According to r2SCAN, amorphous Fe57Co16Ni16Nb11 (remark: a learned potential made the glass) has a ρ of 8.207 g/cm3, a CN_avg of 12.7, a mean bond distance of 2.604 Å and a formation energy of 0.0768 eV atom⁻¹.
According to r2SCAN+rVV10, amorphous Hf38Lu38Ta24 oxide (remark: a learned potential made the glass) has a ρ of 9.090 g/cm3, a Young's modulus of 127 GPa, a cation coordination number (mean) of 6.23, a mean bond distance of 2.127 Å and a formation energy of -3.57 eV atom⁻¹.